Relaxed structures from a DFT study of interstitial He at the Si core of the 90° Shockley partial in SiC (F-43m)

They can include metastable forms and reference structures, such as a clean host or a free molecule. Learned potentials proposed many of the starting structures, and made any amorphous part.

The defect in the dipole's cell (C288HeSi288, charge -2), relaxed in r2SCAN:
577
Lattice="15.0888 -15.1411 0.0158 16.9147 15.1411 -0.0209 0 0 12.3218" pbc="T T T"
Si 17.459 -12.284 0.012
C 12.054 -10.419 0.011
Si 13.835 -9.778 0.01
C 8.442 -7.888 0.017
C 13.821 -7.887 0.007
Si 15.604 -7.253 0.006
C 15.641 -5.366 0.005
C 20.923 -5.378 0.006
Si 22.694 -4.782 0.022
Si 6.595 -4.713 0.012
Si 17.427 -4.731 0.003
C 22.75 -2.898 0.024
C 27.845 -2.917 0.008
C 6.499 -2.822 0.008
C 17.536 -2.845 0
Si 2.874 -2.197 0.012
Si 14.035 -2.197 0
C 2.617 -0.309 0.033
C 14.3 -0.314 0.001
Si 0.812 0.321 0.005
Si 6.066 0.357 0.021
C 16.286 2.213 -0.003
C 27.267 2.155 0.006
Si 18.086 2.842 -0.006
Si 29.042 2.829 -0.006
Si 12.85 2.916 -0.002
C 18.159 4.736 0
C 23.55 4.681 0.029
C 12.88 4.779 0.005
Si 25.35 5.329 0.006
Si 14.642 5.383 0.002
Si 19.953 5.352 0.005
C 9.34 7.247 -0.003
C 14.642 7.261 0.006
C 19.968 7.253 0.002
Si 11.105 7.854 0.019
Si 16.406 7.888 0
Si 21.755 7.882 0.007
C 11.081 9.717 0.047
C 16.365 9.776 -0.004
C 21.726 9.783 -0.003
Si 12.827 10.355 0.006
Si 18.129 10.408 -0.007
C 18.03 12.298 -0.014
Si 14.47 12.907 -0.017
Si 10.955 0.579 0.143
Si 23.539 2.756 0.065
Si 24.518 -2.322 0.171
C 25.057 -0.499 0.606
Si 8.828 0.541 1.172
C 26.592 -0.495 1.317
C 13.052 -12.938 1.547
C 14.737 -10.409 1.549
C 20.032 -10.367 1.531
Si 16.504 -9.77 1.548
C 11.129 -7.893 1.548
C 16.489 -7.887 1.545
C 21.774 -7.879 1.538
Si 12.927 -7.255 1.548
Si 18.257 -7.247 1.544
C 12.963 -5.357 1.547
C 18.288 -5.369 1.543
C 7.543 -5.311 1.549
Si 9.363 -4.681 1.517
Si 14.769 -4.73 1.545
Si 20.06 -4.748 1.545
C 20.146 -2.867 1.539
C 9.392 -2.777 1.466
C 14.877 -2.84 1.546
Si 11.352 -2.174 1.546
Si 16.694 -2.203 1.538
C 22.172 -0.38 1.49
C 16.941 -0.318 1.525
Si 18.761 0.312 1.497
Si 30.174 0.311 1.512
C 3.263 2.228 1.534
C 13.656 2.222 1.54
C 18.965 2.202 1.528
C 8.448 2.342 1.47
Si 15.436 2.848 1.54
Si 20.794 2.805 1.533
Si 4.985 2.904 1.517
Si 10.206 2.963 1.528
C 15.502 4.739 1.542
C 20.85 4.71 1.543
C 26.244 4.663 1.54
C 10.223 4.809 1.541
Si 6.697 5.407 1.508
Si 11.997 5.386 1.545
Si 17.282 5.367 1.541
C 22.666 7.248 1.55
C 17.294 7.261 1.541
Si 13.752 7.874 1.547
Si 19.074 7.889 1.541
C 13.715 9.751 1.549
C 19.041 9.787 1.536
Si 15.464 10.394 1.537
Si 20.821 10.426 1.536
C 15.371 12.28 1.524
Si 17.109 12.929 1.524
C 16.888 14.82 1.519
Si 14.814 -12.295 1.551
Si 11.13 -9.806 1.552
Si 23.544 -7.289 1.55
Si 7.542 -7.24 1.56
C 23.539 -5.442 1.559
Si 25.289 -4.836 1.625
C 3.82 -2.815 1.558
Si 21.918 -2.268 1.553
Si 26.963 -2.33 1.555
Si 5.604 -2.149 1.574
C 5.339 -0.259 1.614
C 11.757 -0.301 1.582
Si 3.484 0.343 1.564
Si 13.509 0.325 1.557
Si 26.265 2.727 1.553
Si 22.654 5.327 1.568
C 11.991 7.248 1.557
C 25.261 -2.994 1.715
C 24.383 2.108 1.657
Si 23.916 0.234 1.868
C 9.099 -0.277 2.889
Si 8.602 -2.113 3.021
C 29.28 -0.338 3.012
Si 21.336 0.271 3.019
Si 27.401 0.264 2.964
Si 7.579 2.956 3.019
C 7.58 4.809 3.045
C 15.716 -12.928 3.09
Si 17.466 -12.285 3.093
C 12.05 -10.426 3.089
C 17.395 -10.403 3.087
Si 13.832 -9.783 3.088
Si 19.149 -9.758 3.082
C 8.442 -7.889 3.097
C 13.821 -7.891 3.086
C 19.129 -7.887 3.083
Si 15.604 -7.255 3.085
Si 20.891 -7.269 3.08
Si 10.237 -7.238 3.087
C 15.642 -5.369 3.083
C 20.899 -5.413 3.085
C 10.258 -5.317 3.076
Si 22.663 -4.841 3.092
Si 12.082 -4.714 3.088
Si 17.426 -4.731 3.082
Si 6.653 -4.644 3.095
C 22.673 -3.016 3.089
C 27.848 -2.904 3.102
C 12.172 -2.816 3.104
C 17.533 -2.848 3.079
C 6.642 -2.674 3.094
Si 2.866 -2.199 3.091
Si 14.032 -2.194 3.092
Si 19.319 -2.219 3.076
C 2.625 -0.307 3.088
C 14.302 -0.311 3.11
C 19.548 -0.333 3.056
Si 0.824 0.322 3.071
Si 10.874 0.345 3.089
Si 16.11 0.321 3.085
C 11.02 2.241 3.057
C 16.293 2.212 3.078
C 21.66 2.159 3.096
C 27.242 2.161 3.065
C 5.825 2.351 3.07
Si 18.092 2.84 3.073
Si 29.031 2.818 3.061
Si 12.799 2.854 3.074
C 12.852 4.737 3.083
C 18.165 4.737 3.078
C 23.548 4.681 3.129
Si 25.351 5.325 3.087
Si 9.344 5.405 3.076
Si 14.626 5.361 3.082
Si 19.96 5.357 3.083
C 14.632 7.245 3.085
C 9.337 7.258 3.084
C 19.979 7.265 3.081
Si 11.108 7.849 3.103
Si 16.4 7.881 3.081
Si 21.772 7.901 3.085
C 11.09 9.701 3.13
C 16.361 9.771 3.077
C 21.762 9.827 3.076
Si 12.826 10.358 3.094
Si 18.125 10.405 3.075
C 18.025 12.295 3.066
Si 14.464 12.915 3.056
Si 6.019 0.499 3.217
Si 23.529 2.758 3.186
Si 24.353 -2.346 3.268
C 23.847 -0.514 3.73
Si 8.114 0.508 4.249
C 22.306 -0.499 4.404
C 26.735 -0.383 4.548
C 8.441 2.321 4.549
C 13.038 -12.941 4.623
Si 14.808 -12.301 4.628
C 14.734 -10.413 4.629
C 20.03 -10.363 4.631
Si 11.148 -9.784 4.631
Si 16.502 -9.773 4.628
C 11.14 -7.882 4.625
C 16.486 -7.889 4.626
C 21.775 -7.877 4.622
Si 12.934 -7.252 4.626
Si 18.254 -7.251 4.623
Si 23.544 -7.279 4.639
Si 7.546 -7.234 4.638
C 12.97 -5.359 4.623
C 18.283 -5.375 4.623
C 23.541 -5.425 4.645
C 7.55 -5.304 4.633
Si 20.054 -4.761 4.623
Si 9.367 -4.67 4.623
Si 14.774 -4.73 4.624
C 20.132 -2.889 4.62
C 3.807 -2.832 4.625
C 14.888 -2.846 4.624
C 9.404 -2.738 4.62
Si 21.9 -2.324 4.611
Si 26.957 -2.273 4.632
Si 16.698 -2.204 4.62
Si 5.577 -2.148 4.63
C 16.943 -0.319 4.62
Si 3.422 0.334 4.648
Si 13.446 0.337 4.645
Si 18.742 0.317 4.603
Si 30.153 0.308 4.571
C 3.255 2.228 4.623
C 13.643 2.222 4.619
C 18.955 2.208 4.617
Si 15.432 2.845 4.617
Si 20.776 2.821 4.621
Si 26.335 2.806 4.638
Si 4.981 2.91 4.622
Si 10.2 2.9 4.597
C 15.499 4.736 4.621
C 20.844 4.722 4.627
C 26.279 4.708 4.623
C 10.218 4.768 4.609
Si 22.648 5.34 4.649
Si 6.698 5.405 4.596
Si 11.989 5.369 4.626
Si 17.281 5.363 4.619
C 11.988 7.236 4.638
C 17.293 7.257 4.62
C 22.666 7.259 4.631
Si 13.75 7.865 4.627
Si 19.073 7.884 4.62
C 13.717 9.741 4.628
C 19.039 9.781 4.614
Si 15.463 10.394 4.616
Si 20.817 10.42 4.615
C 15.369 12.285 4.603
Si 17.11 12.93 4.603
C 16.89 14.823 4.585
Si 25.297 -4.825 4.684
C 25.276 -2.974 4.741
Si 11.3 -2.156 4.654
C 5.166 -0.283 4.683
C 11.581 -0.27 4.692
C 24.556 2.14 4.742
Si 24.986 0.26 4.954
C 7.83 -0.284 5.962
Si 21.51 0.262 6.049
Si 8.327 -2.141 6.094
C 19.638 -0.336 6.102
C 29.362 -0.341 6.127
Si 27.566 0.263 6.082
C 21.692 2.16 6.138
C 5.877 2.256 6.146
Si 7.593 2.933 6.104
C 7.58 4.79 6.129
Si 9.346 5.388 6.148
C 18.031 12.298 6.147
Si 14.47 12.906 6.144
C 15.71 -12.928 6.172
Si 17.459 -12.284 6.174
C 12.054 -10.42 6.172
C 17.394 -10.399 6.169
Si 13.835 -9.779 6.171
Si 19.147 -9.74 6.164
C 8.443 -7.884 6.178
C 13.822 -7.888 6.168
C 19.134 -7.869 6.164
Si 15.605 -7.253 6.167
Si 10.241 -7.244 6.164
Si 20.902 -7.25 6.163
C 15.642 -5.367 6.166
C 20.923 -5.378 6.167
C 10.272 -5.333 6.151
Si 22.694 -4.782 6.183
Si 6.604 -4.697 6.173
Si 12.092 -4.718 6.163
Si 17.427 -4.731 6.164
C 22.75 -2.898 6.185
C 27.845 -2.918 6.168
C 6.528 -2.804 6.168
C 12.198 -2.828 6.16
C 17.538 -2.846 6.161
Si 2.876 -2.197 6.173
Si 14.038 -2.199 6.161
Si 19.331 -2.217 6.152
C 2.617 -0.309 6.195
C 14.3 -0.315 6.162
Si 0.812 0.321 6.166
Si 16.099 0.323 6.151
Si 6.056 0.36 6.179
C 16.286 2.213 6.158
C 27.267 2.155 6.167
C 11.076 2.344 6.152
Si 18.085 2.842 6.155
Si 23.54 2.757 6.226
Si 29.042 2.828 6.155
Si 12.832 2.895 6.16
C 18.16 4.736 6.161
C 23.551 4.683 6.19
C 12.871 4.764 6.166
Si 25.351 5.33 6.167
Si 14.636 5.375 6.163
Si 19.954 5.354 6.166
C 9.339 7.243 6.158
C 14.639 7.255 6.167
C 19.97 7.255 6.163
Si 11.104 7.852 6.18
Si 16.404 7.886 6.161
Si 21.759 7.887 6.168
C 11.08 9.715 6.208
C 16.364 9.775 6.157
C 21.733 9.791 6.157
Si 12.826 10.353 6.167
Si 18.129 10.408 6.154
Si 24.518 -2.322 6.332
Si 10.922 0.494 6.298
C 25.057 -0.499 6.767
Si 8.823 0.499 7.329
C 26.592 -0.495 7.478
C 9.412 -2.738 7.608
C 8.454 2.316 7.628
C 13.052 -12.938 7.708
Si 14.814 -12.296 7.712
C 14.738 -10.409 7.71
C 20.032 -10.367 7.693
Si 11.13 -9.806 7.712
Si 16.504 -9.77 7.709
C 11.13 -7.893 7.707
C 16.489 -7.887 7.707
C 21.774 -7.881 7.699
Si 12.929 -7.256 7.708
Si 23.544 -7.29 7.71
Si 7.546 -7.234 7.72
Si 18.257 -7.247 7.705
C 12.966 -5.359 7.706
C 18.288 -5.369 7.704
C 23.539 -5.443 7.719
C 7.551 -5.3 7.709
Si 9.371 -4.666 7.67
Si 14.771 -4.73 7.706
Si 20.06 -4.748 7.706
C 20.147 -2.867 7.7
C 3.825 -2.813 7.716
C 14.882 -2.84 7.705
Si 21.918 -2.268 7.714
Si 26.963 -2.33 7.716
Si 11.343 -2.153 7.681
Si 16.697 -2.202 7.698
Si 5.613 -2.147 7.73
C 22.172 -0.379 7.651
C 11.765 -0.298 7.749
C 16.943 -0.318 7.685
Si 3.485 0.343 7.726
Si 13.513 0.327 7.718
Si 18.762 0.313 7.658
Si 30.174 0.311 7.673
C 3.263 2.228 7.696
C 13.655 2.221 7.701
C 18.966 2.203 7.688
Si 26.265 2.727 7.714
Si 15.435 2.848 7.7
Si 20.795 2.806 7.693
Si 4.986 2.904 7.679
Si 10.207 2.947 7.684
C 15.501 4.739 7.703
C 20.851 4.712 7.704
C 26.245 4.663 7.7
C 10.222 4.797 7.698
Si 22.656 5.329 7.729
Si 6.698 5.403 7.669
Si 11.994 5.38 7.705
Si 17.281 5.367 7.701
C 11.99 7.244 7.717
C 17.294 7.261 7.702
C 22.669 7.252 7.71
Si 13.751 7.871 7.708
Si 19.075 7.89 7.702
C 13.714 9.749 7.71
C 19.042 9.788 7.697
Si 15.464 10.393 7.697
Si 20.823 10.429 7.696
C 15.371 12.28 7.685
Si 17.109 12.929 7.685
C 16.889 14.82 7.681
Si 25.288 -4.837 7.786
C 5.34 -0.258 7.776
C 24.383 2.108 7.818
C 25.261 -2.994 7.876
Si 23.916 0.234 8.029
C 9.103 -0.282 9.059
Si 27.401 0.264 9.125
C 12.05 -10.426 9.25
C 17.395 -10.403 9.249
Si 13.832 -9.782 9.249
Si 19.149 -9.758 9.243
C 13.821 -7.891 9.247
C 19.129 -7.887 9.244
Si 15.604 -7.254 9.246
Si 20.891 -7.269 9.241
Si 10.238 -7.237 9.244
C 15.642 -5.368 9.245
C 20.899 -5.413 9.246
C 10.259 -5.314 9.229
Si 12.083 -4.712 9.244
Si 17.426 -4.731 9.244
C 22.673 -3.016 9.25
C 12.177 -2.813 9.244
C 17.533 -2.848 9.24
Si 2.867 -2.199 9.249
Si 14.036 -2.192 9.247
Si 19.32 -2.219 9.237
Si 8.605 -2.116 9.182
C 19.548 -0.333 9.217
C 29.279 -0.338 9.172
Si 0.825 0.322 9.233
Si 16.113 0.322 9.244
Si 21.336 0.271 9.18
C 11.022 2.244 9.219
C 16.294 2.213 9.237
C 27.242 2.161 9.226
C 5.828 2.349 9.231
Si 18.093 2.841 9.233
Si 29.031 2.818 9.222
Si 7.585 2.945 9.178
Si 12.801 2.856 9.235
C 12.852 4.739 9.244
C 18.165 4.737 9.239
C 7.582 4.801 9.204
Si 25.351 5.326 9.247
Si 9.345 5.403 9.232
Si 14.626 5.362 9.243
Si 19.961 5.357 9.243
C 14.632 7.246 9.246
C 9.337 7.256 9.242
C 19.979 7.265 9.241
Si 16.401 7.881 9.241
Si 21.773 7.902 9.246
C 16.361 9.771 9.238
C 21.762 9.827 9.237
Si 18.126 10.405 9.235
C 18.025 12.295 9.225
Si 14.464 12.915 9.217
C 15.716 -12.928 9.251
Si 17.466 -12.286 9.255
C 8.443 -7.888 9.257
Si 22.663 -4.841 9.253
Si 6.653 -4.643 9.256
C 27.848 -2.904 9.263
C 6.642 -2.674 9.254
C 2.627 -0.308 9.25
C 14.308 -0.309 9.269
Si 10.881 0.351 9.252
C 21.661 2.159 9.257
Si 23.529 2.759 9.347
C 23.548 4.681 9.29
Si 11.108 7.848 9.263
C 11.09 9.701 9.29
Si 12.826 10.357 9.255
Si 24.353 -2.346 9.429
Si 6.023 0.497 9.38
C 23.847 -0.514 9.891
Si 8.118 0.503 10.417
C 22.306 -0.499 10.565
C 26.735 -0.382 10.709
Si 30.153 0.308 10.732
C 8.446 2.319 10.716
C 16.89 14.823 10.746
C 13.038 -12.941 10.784
Si 14.808 -12.301 10.789
C 14.734 -10.412 10.79
C 20.03 -10.364 10.792
Si 11.148 -9.783 10.791
Si 16.502 -9.772 10.789
C 11.139 -7.88 10.784
C 16.486 -7.889 10.787
C 21.776 -7.877 10.781
Si 12.932 -7.251 10.786
Si 18.254 -7.251 10.784
Si 23.545 -7.279 10.798
Si 7.543 -7.239 10.798
C 12.968 -5.357 10.782
C 18.283 -5.375 10.785
C 23.541 -5.426 10.805
C 7.545 -5.312 10.794
Si 20.054 -4.761 10.784
Si 25.298 -4.825 10.845
Si 9.363 -4.68 10.778
Si 14.773 -4.729 10.785
C 20.132 -2.889 10.781
C 3.803 -2.833 10.784
C 9.39 -2.769 10.768
C 14.886 -2.845 10.784
Si 21.9 -2.324 10.772
Si 26.958 -2.273 10.793
Si 5.57 -2.151 10.787
Si 11.322 -2.164 10.784
Si 16.697 -2.203 10.781
C 5.17 -0.285 10.848
C 16.944 -0.318 10.781
Si 3.424 0.334 10.81
Si 13.451 0.342 10.802
Si 18.743 0.317 10.764
C 3.257 2.228 10.784
C 13.649 2.228 10.78
C 18.955 2.207 10.777
Si 15.436 2.847 10.776
Si 20.776 2.82 10.782
Si 26.335 2.806 10.799
Si 4.982 2.909 10.782
Si 10.203 2.913 10.755
C 15.502 4.738 10.782
C 20.843 4.721 10.788
C 26.279 4.708 10.783
C 10.218 4.777 10.768
Si 22.647 5.338 10.809
Si 6.699 5.404 10.754
Si 11.991 5.374 10.786
Si 17.282 5.364 10.779
C 11.989 7.24 10.799
C 17.293 7.258 10.781
C 22.664 7.256 10.792
Si 13.751 7.867 10.788
Si 19.073 7.884 10.781
C 13.717 9.743 10.788
C 19.038 9.78 10.775
Si 15.464 10.395 10.777
Si 20.816 10.418 10.775
C 15.37 12.286 10.763
Si 17.11 12.931 10.763
C 25.276 -2.974 10.901
C 11.595 -0.249 10.854
C 24.556 2.14 10.903
Si 24.986 0.26 11.115
C 7.843 -0.298 12.134
Si 21.509 0.262 12.21
Si 27.566 0.263 12.243
C 15.71 -12.928 12.332
C 17.395 -10.398 12.33
Si 19.147 -9.74 12.324
C 19.134 -7.869 12.324
Si 10.24 -7.246 12.325
Si 20.902 -7.25 12.323
C 10.267 -5.339 12.313
Si 12.086 -4.72 12.323
C 12.19 -2.826 12.319
Si 8.276 -2.188 12.259
Si 19.331 -2.217 12.313
He 10.067 -1.214 12.281
C 19.637 -0.336 12.263
C 29.362 -0.341 12.288
Si 16.099 0.323 12.312
C 21.691 2.16 12.299
C 5.879 2.255 12.307
C 11.094 2.397 12.314
Si 7.59 2.941 12.263
C 7.58 4.796 12.288
Si 9.347 5.393 12.308
